Calculated properties

zinc-blende Si$_{0.5}$Ge$_{0.5}$ (space group F-43m, No. 216), silver at the silicon position, an ordered alloy, net spin 2 μB at charge +1 and 1 μB at charge 0 by DD-r²SCAN (remark: the spin is unsure) -> (0/+) charge transition level above the VBM 0.16 eV, donor ionization energy (0/+) 0.94 eV
HfZrO4 (space group Pc), C on O's site next to La on Zr's site, an ordered alloy, in its lowest form at each charge by HSE (remark: its two charges lie on unlike sites or axes; not checked against measurements) -> (0/+) charge transition level above the VBM 3.19 eV, dε(+1/0)/dP, referenced to the VBM -8 meV/GPa, pressure coefficient of E$_{C}$ − ε(+1/0) 19 meV/GPa
ordered In$_{0.5}$Al$_{0.5}$P (space group P-4m2, No. 115), ruthenium at the indium position by G0W0@r²SCAN + r²SCAN relaxation energies (remark: less sure for a partly filled d or f shell; not converged with the cell's size; not checked against measurements) -> (0/+) charge transition level above the VBM 1.00 eV
bixbyite In2O3 (space group Ia-3), C on O's site next to Ti on In's site, in its lowest form at each charge by r²SCAN (remark: not checked against measurements) -> (+/2+) charge transition level above the VBM 1.67 eV, dε(+2/+1)/dP, referenced to the VBM -20 meV/GPa, pressure coefficient of E$_{C}$ − ε(+2/+1) 54 meV/GPa
tetragonal rutile SnO$_{2}$, vacancy on the tin sublattice, net spin 0 μB at charge 0 and 1 μB at charge -1, in a metastable form at charge 0 by DD-r²SCAN (remark: the same atoms are lower as another defect) -> acceptor ionization energy (-/0) 1.71 eV, (-/0) charge transition level below the CBM 2.28 eV
GaP, phosphorus interstitial, net spin 1 μB at charge 0 and 0 μB at charge -1 by DD-r²SCAN -> acceptor ionization energy (-/0) 1.30 eV, (-/0) charge transition level below the CBM 1.06 eV
argutite (GeO$_{2}$), gold in an interstitial position by HSE (remark: a lower state may be missing; spin-orbit coupling matters here, and is left out; less sure for a partly filled d or f shell; the host's gap may be too narrow; this method missed its lab check) -> (3+/4+) charge transition level above the VBM 0.68 eV, (3+/4+) charge transition level below the CBM 3.09 eV, (2+/3+) charge transition level above the VBM 1.19 eV, (2+/3+) charge transition level below the CBM 2.59 eV, (+/2+) charge transition level above the VBM 2.11 eV, (+/2+) charge transition level below the CBM 1.66 eV
luzonite-type Ga$_{0.75}$Al$_{0.25}$As, antimony at the aluminum position, an ordered alloy by r²SCAN with HSE06 band edges -> (+/2+) charge transition level above the VBM 0.80 eV, (+/2+) charge transition level below the CBM 0.87 eV, (0/+) charge transition level above the VBM 1.26 eV, donor ionization energy (0/+) 0.41 eV
alpha-Al$_{2}$O$_{3}$ (space group R-3c, No. 167), boron at the oxygen position by DD-RSH-CAM (remark: an unsure finite-size correction; a charge may not be stable; the host's gap may be too wide) -> (4+/5+) charge transition level above the VBM 3.64 eV, (4+/5+) charge transition level below the CBM 6.35 eV
Ga7AlAs8 (space group F-43m), vanadium (V, which isn't a vacancy) on Al's site, an ordered alloy by HSE (remark: spin-orbit coupling matters here, and is left out; less sure for a partly filled d or f shell; this method missed its lab check) -> acceptor ionization energy (-/0) 1.33 eV, (-/0) charge transition level below the CBM 0.15 eV
rhombohedral NbLiO$_{3}$ (space group R3c, No. 161), platinum in an interstitial position by G0W0@r²SCAN + r²SCAN relaxation energies (remark: a lower state may be missing; spin-orbit coupling matters here, and is left out; less sure for a partly filled d or f shell; an unsure finite-size correction; the host's gap is unsure; the guest may have taken a host atom's site; not converged with the cell's size; not checked against measurements) -> (4+/5+) charge transition level above the VBM 0.79 eV, (2+/4+) charge transition level above the VBM 3.36 eV
beta-Ga$_{2}$O$_{3}$, rhodium at the gallium position, on the Ga site with 6 O neighbours at a mean 2.00 Å, net spin 1 μB at charge +1 and 0 μB at charge 0 by HSE -> (0/+) charge transition level above the VBM 1.52 eV, donor ionization energy (0/+) 2.69 eV